Sc6BSnSi [P-6] / PBEsol / theoretical band gap 0.00 eV